{"compound": "(11-20)-oriented trigonal P2SiZn surface", "space_group": "P3m1, no. 156", "system": "thickness t = 3.7 Å", "method": "DFT-PBE", "VBM depth below vacuum [eV]": 5.75}
{"compound": "(100)-oriented α-F2HK surface", "system": "thickness t = 8.2 Å", "method": "DFT-PBE", "VBM depth below vacuum [eV]": 7.93}
{"compound": "scandium nitride ScN", "system": "film, in (001) orientation,, roughly 9 Å in thickness, outermost Sc sites occupied by Al", "method": "HSEsol", "VBM depth below vacuum [eV]": 6.04}
{"compound": "BiSbSeTe2", "system": "free-standing 2D crystal", "method": "DFT-PBEsol", "remark": "doubtful", "VBM depth below vacuum [eV]": 5.00}
{"compound": "Ga3P2As", "space_group": "Cmc21", "system": "(110) surface, 11.4 Å film", "method": "DFT-PBE", "VBM depth below vacuum [eV]": 5.26}
{"compound": "monoclinic ordered WS1.5Se0.5", "space_group": "Cm, no. 8", "system": "free-standing 2D crystal, 2L", "method": "PBE+D3(BJ)", "remark": "doubtful", "VBM depth below vacuum [eV]": 5.08}
{"compound": "rhombohedral gallium sulfide GaS", "space_group": "R-3m, no. 166", "system": "free-standing 2D crystal, 2L", "method": "DFT (LDA)", "VBM depth below vacuum [eV]": 5.98, "observed": "GaS (P63/mmc): ionisation energy 6.5 eV"}
{"compound": "PbZnTe2", "space_group": "P63mc", "system": "sheet, 1 layer", "method": "PBE+D3(BJ)", "remark": "doubtful", "VBM depth below vacuum [eV]": 5.40}
{"compound": "InGaP2", "space_group": "P3m1", "system": "(11-20) surface, 4.0 Å film", "method": "DFT-HSE06", "VBM depth below vacuum [eV]": 6.10}
{"compound": "rock-salt RbH", "space_group": "Fm-3m", "system": "(110) surface, 4.2 Å film", "method": "optB86b-vdW", "VBM depth below vacuum [eV]": 3.39}
{"compound": "InCu3O2", "space_group": "R-3m", "system": "(0001) surface, 9.7 Å film", "method": "PBE+U", "VBM depth below vacuum [eV]": 4.47}
{"compound": "Sb2Se2SnTe2", "system": "free-standing 2D crystal", "method": "DFT-PBE", "remark": "doubtful", "VBM depth below vacuum [eV]": 5.10}
{"compound": "MgHgSeTe", "space_group": "R3m", "system": "(11-20) surface, 8.9 Å film", "method": "HSE06@PBE", "VBM depth below vacuum [eV]": 5.92}
{"compound": "(001)-oriented monoclinic lanthanum yttrium oxide LaYO3 surface", "space_group": "C2/m, no. 12", "system": "thickness t = 17.2 Å", "method": "DFT-r2SCAN", "VBM depth below vacuum [eV]": 5.23}
{"compound": "ordered K0.5Na0.5H", "system": "film, in (110) orientation,, ~10 Å thick ({100} of the parent cubic lattice), outermost K replaced by Ag", "method": "DFT (LDA)", "VBM depth below vacuum [eV]": 4.32}
{"compound": "(0001)-oriented rhombohedral indium gallium oxide InGaO3 surface", "space_group": "R-3, no. 148", "system": "thickness t = 18.8 Å", "method": "HSE06@PBE", "VBM depth below vacuum [eV]": 7.50}
{"compound": "MgTe", "space_group": "Fm-3m", "system": "(110) surface, 4.2 Å film", "method": "DFT-r2SCAN", "VBM depth below vacuum [eV]": 5.18}
{"compound": "(110)-oriented tetragonal ordered Mg0.5Cd0.5Te surface", "space_group": "I-42d, no. 122", "system": "thickness t = 9.1 Å", "method": "PBE0@PBE", "VBM depth below vacuum [eV]": 6.43}
{"compound": "(010)-oriented monoclinic ordered In0.6Al0.2Ga0.2P surface", "space_group": "Cm, no. 8", "system": "thickness t = 6.0 Å", "method": "DFT-PBEsol", "VBM depth below vacuum [eV]": 5.37}
{"compound": "Janus PtSSe", "space_group": "P3m1", "system": "sheet, 2 layers", "method": "DFT-r2SCAN", "remark": "doubtful", "VBM depth below vacuum [eV]": 5.94}
{"compound": "(100)-oriented monoclinic yttrium tantalum oxide YTaO4 surface", "space_group": "P2_1, no. 4", "system": "thickness t = 10.2 Å", "method": "DFT-PBE", "VBM depth below vacuum [eV]": 6.91}
{"compound": "(11-20)-oriented rhombohedral thallium yttrium sulfide TlYS2 surface", "space_group": "R-3m, no. 166", "system": "thickness t = 5.9 Å", "method": "HSE06@PBE", "VBM depth below vacuum [eV]": 4.72}
{"compound": "(110)-oriented zinc-blende Si0.5Ge0.5 surface", "system": "slab thickness 7.8 Å, H-passivated", "method": "HSE06@PBE", "VBM depth below vacuum [eV]": 4.89}
{"compound": "(10-10)-oriented trigonal aluminum indium nitride Al5InN6 surface", "space_group": "P31m, no. 157", "system": "thickness t = 9.6 Å", "method": "DFT-r2SCAN", "VBM depth below vacuum [eV]": 6.26}